Computed values

crystal  system  functional  remark  result
amorphous Ti₄₂Si₈N₅₀ with one added Zn atom  initial guess: largest voids, structure relaxed, mean across sites  PBEsol on r2SCAN geometries  the same calculation in r2SCAN missed its lab check; a learned potential made the glass; the glass settled further at some sites; other atoms move most in some hops; some hops don't start from their lowest state; single hops understate the barrier to diffusion  energy barrier of the most facile single hop 1.76 eV; solution energy at the easiest hop's saddle against bulk Zn 2.11 eV
amorphous NbN with one added Zn atom  initial guess: largest voids, structure relaxed, mean across sites  r2SCAN  this method missed its lab check; a learned potential made the glass; other atoms move most in some hops; single hops understate the barrier to diffusion  energy barrier of the most facile single hop 1.64 eV
amorphous Ti₃₈B₂₅N₃₇ with one added Pt atom  initial guess: largest voids, structure relaxed, mean across sites  r2SCAN  this method missed its lab check; a learned potential made the glass; other atoms move most in some hops; some hops don't start from their lowest state; single hops understate the barrier to diffusion  energy barrier of the most facile single hop 1.25 eV; solution energy at the easiest hop's saddle against bulk Pt 1.75 eV